hybrid DFT (HSE06) gives Pb2SSeTe2 (space group C2) (remark: doubtful: the k-points may have missed a band edge, or a crossing of bands) a calculated Eg^dir of 0.319 eV.
DFT (r2SCAN) predicts that Al2Ga2P2NSb (space group Pmm2) has an E_f of -0.42 eV per atom.
r2SCAN+rVV10 gives WCr2 (space group Fd-3m) an electronic DOS in a window of about ±0.2 eV centered on the Fermi energy of 1.331 states/eV per atom.
r2SCAN+rVV10 gives HfWSe2Te2 (space group P-6m2, no. 187) an E_f of -0.54 eV per atom.
PET-MAD-S 1.6 (machine-learned potential) gives KSrHgP (space group F-43m) an E_f of -0.61 eV per atom.
hybrid DFT (HSE06) gives HfTiSi (space group I4/mmm, no. 139) an electronic DOS in a window of about ±0.2 eV centered on the Fermi energy of 0.713 states/eV per atom.
DFT (LDA) predicts that 1T-platinum disulphide has a calculated Eg^dir of 0.825 eV.
SevenNet-l3i5 (machine-learned potential) predicts that SrCo2Al3 (space group P6/mmm, no. 191) (remark: without LO-TO splitting) has a highest phonon wavenumber at q = 0 (without LO–TO splitting) of 340 1/cm.
HISS predicts that 4H-Ag (space group P63/mmc) (+2.4% uniaxial strain along [11-20]) (remark: without LO-TO splitting) has a highest phonon wavenumber at q = 0 (without LO–TO splitting) of 153 1/cm.
DFT (r2SCAN) gives BaAg2Ga3 (space group P6/mmm, no. 191) (remark: doubtful) an electronic DOS in a window of about ±0.2 eV centered on the Fermi energy of 0.385 states/eV per atom.
DFT (r2SCAN) gives InBN2 (space group P-4m2, no. 115) (at 4.5 GPa) a length of lattice vector a of 2.911 Å, a lattice constant c of 4.640 Å, a density of 6.487 g/cm³, an average nearest-neighbor distance of 1.772 Å, a shortest center-to-vertex distance in the N coordination polyhedron of 1.662 Å and a maximum first-shell bond length around nitrogen of 1.662 Å.
DFT (r2SCAN) gives chalcopyrite magnesium silicon diphosphide (uniaxially strained by +2% along [110]) a mean strain normal to the load axis of -0.767 %.
PBEsol+DMFT predicts that TiWAl (space group I4mm, no. 107) has a largest persistent d-electron local moment in the paramagnet of 0.158 μ_B, a max. instantaneous d moment of 1.595 μ_B and a mass enhancement m*/m of 1.075.
LAK predicts that Ca6AlPbO2 (space group Fm-3m, no. 225) (remark: doubtful: it includes the strain energy of another functional's geometry) has an E_f of -1.52 eV per atom.
hybrid DFT (HSE06) predicts that K2GeSeTe (space group P21/m, no. 11) has a calculated band gap Eg of 1.35 eV.
SCAN gives Zr6AlSn (space group P4/mmm) a calculated band gap Eg of 0.00 eV.